{"formula": "Sr2SiO4 (100)", "sg": "P21/m, #11", "case": "film thickness 10.4 Å", "xc": "HSE06", "ionization energy [eV]": 6.43}
{"formula": "Zn3SeTe2 (010)", "sg": "Cc, #9", "case": "film thickness 6.3 Å", "xc": "GAM", "ionization energy [eV]": 5.20}